Computed values

When Cl_O in amorphous In-Zn oxide (In:Zn = 1:1) (at an O position whose bonds to In were 2.10, 2.14, 2.17 and 2.18 Å long before the defect was created) is calculated with DFT-HSE06 (remark: a learned potential made the glass; not checked against measurements; one site in one model), the Fermi level, counted upwards from the conduction band minimum, at which the ion takes two electrons and parts into a neutral O vacancy and a distant ion (charge +1) is 0.51 eV.
When chlorine substituting for oxygen in amorphous InGaZnO₄ with a low density of 5.53 g/cm³ (O site with Ga–O = 1.86 Å, Zn–O = 1.96 Å and In–O = 2.11 Å before defect formation) is calculated with DFT-r2SCAN (remark: a learned potential made the glass; not checked against measurements; one site in one model), the Fermi level, counted upwards from the conduction band minimum, at which the ion takes two electrons and parts into a neutral O vacancy and a distant ion (charge +1) is 0.70 eV.
We ran HSE06 (relaxed in HSE06) on Cl occupying the oxygen site in a-Ga₂O₃ (at an O site with original Ga–O bond lengths of 1.81, 1.89 and 1.90 Å) (remark: a learned potential made the glass; not checked against measurements; one site in one model; includes a lasting rearrangement of the glass) and found that its Fermi level, counted upwards from the conduction band minimum, at which the ion takes two electrons and parts into a neutral O vacancy and a distant ion (charge +1) is -0.37 eV.
When F_O in amorphous In-Zn oxide (In:Zn = 5:1) (O site, d(O–Zn) = 1.97, 2.01 Å and d(O–In) = 2.16, 2.18 Å in the pristine structure) is calculated with HISS (remark: a learned potential made the glass; not checked against measurements; one site in one model), the Fermi level, counted upwards from the conduction band minimum, at which the ion takes two electrons and parts into a neutral O vacancy and a distant ion (charge +1) is 1.08 eV.